Simulation summary

| Formula | System | Method | Remark | Log10 of the rate constant of crossing the barrier in s⁻¹ (400 °C) | Log10 of the rate constant of crossing the barrier in s⁻¹ (600 °C) | Log10 of the rate constant of crossing the barrier in s⁻¹ (800 °C) | Log10 of the rate constant of crossing the barrier in s⁻¹ (1000 °C) |
|---|---|---|---|---|---|---|---|
| otherwise H-passivated Si(001)-2×1 surface with Ge as the topmost atomic layer | reaction SiH2* → Si* + H2(g) (elimination from an adsorbed fragment; the group's H leaves with one of its own H atoms) bridging neighbouring atoms of two dimers in one row (Ge and Ge), 2.36 nm² simulation cell | transition-state theory on r²SCAN+rVV10 | not checked against measurements | -0.7 | 2.6 | 4.7 | 6.1 |
| otherwise H-terminated Si(001)-(2×1) | reaction AsH2* + H* → AsH* + H2(g) (elimination from an adsorbed fragment; the group's H leaves with the other site's H) at neighbouring atoms of two dimers in one row (Si-AsH2 and Si-H), 2.36 nm² simulation cell | transition-state theory on RPBE//r²SCAN+rVV10 | not checked against measurements; a spin crossing wasn't calculated; its electronic state is in doubt; the saddle may be that of another motion | -0.3 | 3.1 | 5.3 | 6.7 |